Simulation summary

Formula, Symmetry, Case, Functional, Result
Nb₃O₄Ti, I4/mmm, (1 0 0) facet, r2SCAN meta-GGA, DFT-r2SCAN adsorption energy of atomic hydrogen -0.58 eV
Au₃N₂Ta₆, C2/m, (0 0 1) facet, r2SCAN meta-GGA, DFT-r2SCAN adsorption energy of atomic hydrogen -0.06 eV
CCoSc, P4₂/mmc, "(0 0 1) facet, slab: large", r2SCAN meta-GGA, DFT-r2SCAN adsorption energy of atomic hydrogen -1.27 eV
ε1-Cu3Ge, Pmmn, "(010) surface, slab: large", r2SCAN meta-GGA, DFT-r2SCAN adsorption energy of atomic hydrogen -0.38 eV; r²SCAN adsorption energy of CH₃ 0.84 eV; difference in adsorption energy (H minus CH₃) at the r2SCAN level -1.21 eV
Pd5AuSn2, P4/mmm, (112) surface, r2SCAN meta-GGA, DFT-r2SCAN adsorption energy of atomic hydrogen -0.55 eV; DFT-r2SCAN adsorption energy of atomic sulfur -0.94 eV; r2SCAN-calculated ΔΔE_ads(H − S) 0.39 eV
PtSbAs, P213, "(100) surface, slab: large", r2SCAN meta-GGA, DFT-r2SCAN adsorption energy of atomic hydrogen -0.10 eV; r²SCAN adsorption energy of CO -0.92 eV; difference in adsorption energy (H minus CO) at the r2SCAN level 0.82 eV
HfPt₆Rh₂, P-31m, "(0001) facet, slab: large", r2SCAN meta-GGA, DFT-r2SCAN adsorption energy of atomic hydrogen -0.31 eV; r²SCAN adsorption energy of OH 0.77 eV; difference in adsorption energy (H minus OH) at the r2SCAN level -1.08 eV
Ta8Mo4AsSe23, Cm, (001) surface, r2SCAN meta-GGA, DFT-r2SCAN adsorption energy of atomic hydrogen -0.69 eV
Pd2PtSi, Pnma, slab: large, r2SCAN meta-GGA, DFT-r2SCAN adsorption energy of atomic hydrogen -0.49 eV; DFT-r2SCAN adsorption energy of atomic sulfur -0.92 eV; r2SCAN-calculated ΔΔE_ads(H − S) 0.43 eV
fluorite-type cobalt disilicide, Fm-3m, "(1 1 1) facet, slab: large", r2SCAN meta-GGA, DFT-r2SCAN adsorption energy of atomic hydrogen -0.61 eV; DFT-r2SCAN adsorption energy of atomic sulfur -1.00 eV; r2SCAN-calculated ΔΔE_ads(H − S) 0.38 eV
Ni3Sn, P63/mmc, "(0001) surface, slab: large", r2SCAN meta-GGA, DFT-r2SCAN adsorption energy of atomic hydrogen -0.92 eV; DFT-r2SCAN adsorption energy of atomic sulfur -1.86 eV; r2SCAN-calculated ΔΔE_ads(H − S) 0.94 eV
B₄CdNi₆Zn, C2/m, "(0 0 1) facet, slab: large", r2SCAN meta-GGA, DFT-r2SCAN adsorption energy of atomic hydrogen -0.36 eV; r²SCAN adsorption energy of CH₃ 0.76 eV; difference in adsorption energy (H minus CH₃) at the r2SCAN level -1.11 eV
orthorhombic dinickel germanide, -, (1 0 0) facet, r2SCAN meta-GGA, DFT-r2SCAN adsorption energy of atomic hydrogen -0.19 eV; DFT-r2SCAN adsorption energy of atomic sulfur -1.16 eV; r2SCAN-calculated ΔΔE_ads(H − S) 0.97 eV
NiAsTe, P213, "(100) surface, slab: large", r2SCAN meta-GGA, DFT-r2SCAN adsorption energy of atomic hydrogen 0.03 eV; r²SCAN adsorption energy of CO -0.87 eV; difference in adsorption energy (H minus CO) at the r2SCAN level 0.90 eV
Nb2Ni5Cu, P4/mmm, "(112) surface, slab: large", r2SCAN meta-GGA, DFT-r2SCAN adsorption energy of atomic hydrogen -0.89 eV; DFT-r2SCAN adsorption energy of atomic nitrogen -1.09 eV; r2SCAN-calculated ΔΔE_ads(H − N) 0.20 eV
CrTe₃V₂, P6₃22, "(11-20) facet, slab: large", r2SCAN meta-GGA, DFT-r2SCAN adsorption energy of atomic hydrogen -0.12 eV